* PtSeS [P2₁/m]: r2SCAN+rVV10 E_exfol 21.4 meV Å⁻², E_exf 82 meV per atom, monolayer ionization potential 6.20 eV
* ThSe2Br2 [C2/m]: r2SCAN+rVV10 E_exfol 13.0 meV Å⁻², E_exf 63 meV per atom, monolayer ionization potential 6.21 eV
* PtInTe₄ [C2/m]: r2SCAN+rVV10 E_exfol 27.4 meV Å⁻², E_exf 137 meV per atom, E_exf (unrelaxed layer) 37.5 meV Å⁻², exfoliation energy for a more favorable stacking order 31.7 meV Å⁻², density of states D(EF) of the free-standing layer 0.26 per eV per atom
* YScC [C2/m]: r2SCAN+rVV10 E_exfol 125.7 meV Å⁻², E_exf 437 meV per atom, density of states D(EF) of the free-standing layer 0.63 per eV per atom, single-layer work function Φ 4.03 eV, net moment μ_net of the free-standing layer 0.11 μB per formula unit
* ordered Sn₀.₅Ge₀.₅S [P2₁/m]: r2SCAN+rVV10 E_exfol 30.2 meV Å⁻², E_exf 127 meV per atom, electrostatic potential step across the monolayer 0.43 eV
* Ba₂SeBr₂ [R3̄m]: r2SCAN+rVV10 E_exfol 9.5 meV Å⁻², E_exf 38 meV per atom, exfoliation energy for a more favorable stacking order 13.4 meV Å⁻², monolayer ionization potential 6.90 eV
* GdBiO₂I₂ [P4mm]: r2SCAN+rVV10 E_exfol 17.3 meV Å⁻², E_exf 46 meV per atom, electrostatic potential step across the monolayer 0.45 eV
* tin monosulfide [P6₃mc]: r2SCAN+rVV10 E_exfol 19.3 meV Å⁻², E_exf 120 meV per atom, electrostatic potential step across the monolayer 1.00 eV, layer thickness between outermost atomic planes 1.45 Å
* InPS₄ [C2/m]: r2SCAN+rVV10 E_exfol 15.9 meV Å⁻², E_exf 60 meV per atom, monolayer ionization potential 6.44 eV, electron affinity of an isolated layer 4.50 eV
* TiSnS₂ [P3m1]: r2SCAN+rVV10 E_exfol 50.6 meV Å⁻², E_exf 125 meV per atom, exfoliation energy for a more favorable stacking order 57.9 meV Å⁻², density of states D(EF) of the free-standing layer 0.64 per eV per atom, electrostatic potential step across the monolayer 2.18 eV
* Li₂AmBr₆ [P3̄1m]: r2SCAN+rVV10 E_exfol 11.9 meV Å⁻², E_exf 54 meV per atom, monolayer ionization potential 7.24 eV
* VS2 [P63/mmc], layer: kind 2 of 2: r2SCAN+rVV10 E_exfol 22.1 meV Å⁻², E_exf 65 meV per atom, monolayer ionization potential 6.30 eV, electron affinity of an isolated layer 5.82 eV
* Ni2Se2BrCl [Pmm2]: r2SCAN+rVV10 E_exfol 19.5 meV Å⁻², E_exf 56 meV per atom, density of states D(EF) of the free-standing layer 0.47 per eV per atom, electrostatic potential step across the monolayer 0.37 eV, layer thickness between outermost atomic planes 5.13 Å
* C₁₀H₁₄MnO₉ [P1̄]: r2SCAN+rVV10 E_exfol 22.7 meV Å⁻², E_exf 39 meV per atom, monolayer ionization potential 4.34 eV, electron affinity of an isolated layer 1.43 eV
* lutetium oxybromide [P4/nmm]: r2SCAN+rVV10 E_exfol 17.7 meV Å⁻², E_exf 41 meV per atom, monolayer ionization potential 7.51 eV, electron affinity of an isolated layer 2.48 eV, layer thickness between outermost atomic planes 5.52 Å
* PtTe5 [Cmmm]: r2SCAN+rVV10 E_exfol 19.9 meV Å⁻², E_exf 81 meV per atom, exfoliation energy for a more favorable stacking order 24.2 meV Å⁻², density of states D(EF) of the free-standing layer 0.25 per eV per atom, single-layer work function Φ 4.41 eV